Compound & Symmetry & Case & experiment & Functional & Result \\
\hline
monoclinic LuB$_3$O$_6$ & C2 & - & - & DFT (PBE) & D$_{calc}$ 3.988 g/cc; mean nearest-neighbour distance 1.460 Å; lattice parameter a 6.201 Å; β (conventional cell) 94.33 degrees \\
W2Ti2S3Se5 & P3m1 & - & - & PBE+D3(BJ) & D$_{calc}$ 6.794 g/cc; mean nearest-neighbour distance 2.476 Å; lattice parameter a 3.303 Å; lattice constant c 24.69 Å; average nearest-neighbor distance at the 6-coordinate Ti site 2.476 Å \\
rock-salt RbBr & Fm-3m & -1% uniaxial strain along [001] & unstrained RbBr (Fm-3m): density 3.35 g/cm³ (single crystal, 300 K) & DFT (PBEsol) & D$_{calc}$ 3.424 g/cc; mean nearest-neighbour distance 3.397 Å; minimum first-shell distance around Rb 3.397 Å; maximum distance from Rb to its first-shell neighbors 3.435 Å; avg. transverse strain ε$_T$ 0.114 % \\
tetragonal Pb$_3$ZnSnS$_5$ & I4mm & - & - & DFT (PBEsol) & D$_{calc}$ 6.684 g/cc; mean nearest-neighbour distance 2.586 Å; lattice parameter a 4.106 Å; lattice constant c 28.47 Å; average nearest-neighbor distance at the 6-coordinate Zn site 2.710 Å \\